First-principles data

- TlTaF6 in R-3m: PBEsol a 7.764 Å, c-axis length 7.822 Å, volumetric mass density 6.091 g/cm3, mean NN distance 2.034 Å, smallest interatomic separation 1.904 Å
- Nb2Zr2CN in P4mm, tetragonal: MS-B86bl density of states within about 0.4 eV of the Fermi energy 0.665 states/eV per atom
- CuCaBaN in Cmcm, orthorhombic: r²SCAN compression modulus 43 GPa
- Hf3Se4 (001) in C2/m, monoclinic, 11.8 Å film: SCAN+rVV10 (remark: doubtful: it includes the strain energy of another functional's geometry) γ_surf 1.41 J/m2
- Pt5Co3 in Cmmm, orthorhombic, neutral cobalt vacancy (VCo) (next to 2 Co and 10 Pt), 32-atom cell: r²SCAN maximum local spin moment 2.287 μB
- MgCd2SSe2 in Cmc21: PBEsol+D3 (remark: doubtful: it includes the strain energy of another functional's geometry) ΔH_f -0.83 eV/atom
- Pd3Pt4Fe2 (001) in C2/m, monoclinic, 15.4 Å film: r²SCAN (remark: doubtful: it includes the strain energy of another functional's geometry) γ_surf 2.02 J/m2
- AgSr8 in I4/mmm, tetragonal: PBEsol density of states within about 0.2 eV of the Fermi energy 1.019 states/eV per atom
- PbBeSb2 in I-42d, tetragonal: vdW-DF2 cell volume per atom 32.6 Å3/atom
- Zn3PdY3Ge2 in P31m, trigonal, neutral zinc-on-germanium antisite (ZnGe), 54-atom cell, from the pure elements: r²SCAN+rVV10 defect formation energy 1.46 eV
- Mg2ZnCdS4 in Cm: PET-OMat-S (machine-learned potential) ΔH_f -1.06 eV/atom
- TaZrCrC3 in Imm2, orthorhombic: PBEsol density of states within about 0.4 eV of the Fermi energy 0.468 states/eV per atom, near-E_F spin polarization 37.49 %, maximum local spin moment 1.766 μB
- Ba4N2HBr in R-3m, rhombohedral: PET-OMAD-S (machine-learned potential) elastic constant C44 20.53 GPa, polycrystalline Poisson's ratio ν (Hill average) 0.271, longitudinal acoustic velocity (polycrystalline average) 3.315 km/s, S-wave velocity of the polycrystalline material 1.858 km/s, θ_D from the mean sound velocity 208.5 K
- GaIrRuV in F-43m, cubic: vdW-DF-cx (remark: doubtful: it includes the strain energy of another functional's geometry) ΔH_f -0.41 eV/atom
- WCs2O2F4 (010) in C2/m, monoclinic, 9.2 Å film: MACE-MPA-0+D3(BJ) (machine-learned potential) γ_surf 0.43 J/m2
- Ca2Pt2GaSn3 in Cm: PBEsol smallest interatomic separation 2.624 Å
- cubic Y2O3 in Ia-3, Ba substituting for Y (site 1 of 2), 1 in 16: r²SCAN+rVV10 total magnetization of the cell 1 μB, maximum local spin moment 0.088 μB
- Rh3NbTi2 in P4/mmm, tetragonal: rMS-RPBEl (remark: doubtful: it includes the strain energy of another functional's geometry) ΔH_f -0.69 eV/atom
- TaSnS3Se in P3m1, Cl substituting for S (site 2 of 3), 1 in 12: rVV10 density of states within about 0.4 eV of the Fermi energy 0.476 states/eV per atom
- LaBSiO5 stillwellite in P31, trigonal, neutral copper interstitial (Cu_i), 24-atom cell: r²SCAN total magnetization of the cell 1 μB
- AuRhNb (110) in I4mm, tetragonal, 4.7 Å film: HSE06 calculated energy gap 0.00 eV
- GaZn3Ba (100) in I4mm, tetragonal, 4.5 Å film: LDA calculated energy gap 0.00 eV
- FeLaSrBaO6 in F-43m, cubic: MS2 (remark: not the ground state) net magnetization 0.30 μ_B/atom
- BiRhMg2O6 in R3, rhombohedral, titanium replacing rhodium (TiRh), 1 in 4: PBEsol substitution energy E_sub -6.85 eV
- TiAl3 in I4/mmm, La substituting for Ti (site 2 of 2), 25% La: HSE06 density of states within about 0.4 eV of the Fermi energy 0.327 states/eV per atom
- Sn4Au5Cu in I4, tetragonal: HSE06 calculated energy gap 0.00 eV
- Mg2C in Fm-3m: PET-OMAD-S (machine-learned potential) cell volume per atom 13.3 Å3/atom
- Sc4STe5 (100) in C2/m, monoclinic, 8.4 Å film: r²SCAN+SOC calculated energy gap 0.00 eV
- Sn3CdSe4 (10-10) in R-3m, rhombohedral, 3.6 Å film: r²SCAN VBM depth below vacuum 4.88 eV
- NbZr2, (100) surface slab, about 8 Å thick, with V for the outermost Nb: PBEsol work function 3.41 eV
- Zn9Ru2La3 in C2/m, monoclinic, neutral lanthanum self-interstitial (La_i), 28-atom cell, from the pure elements: MACE-MPA-0 (machine-learned potential) defect formation energy 1.42 eV
- Ca2AlF8 in C2/m: HSE06 density of states within about 0.4 eV of the Fermi energy 0.590 states/eV per atom